Simulation summary

NiF$_{3}$ [Imma]
functional: r2SCAN+U
largest atom-resolved magnetic moment: 1.35 μ_B
saturation magnetization: 0.19 T
modulus of the electron spin polarization P(E$_{F}$): 100 %
energy gain of the FM state over the most stable alternative spin configuration: 23 meV per magnetic atom

Hf$_{2}$Os$_{3}$IrGe$_{2}$ [P-4m2]
functional: r²SCAN
volume per atom: 15.5 Å^3/atom

GaI2Br [P21/c]
functional: r2SCAN+D4
E$_{latt}$: 96.4 kJ/mol

Ta$_{3}$Ni$_{2}$C$_{3}$ [P4/nmm]
functional: r²SCAN
ρ$_{calc}$: 12.81 g/cc
cohesive energy (E$_{coh}$): 7.52 eV per atom
D(E$_{F}$): 0.37 per eV per atom